Calculated properties

Ba3In2O6 (I4/mmm) | LDA (remark: doubtful: it includes the strain energy of another functional's geometry) | formation energy: -2.65 eV/atom
Ca₂GeSe₄ (P2₁/m) | MS1 (remark: doubtful: it includes the strain energy of another functional's geometry) | formation energy: -1.26 eV/atom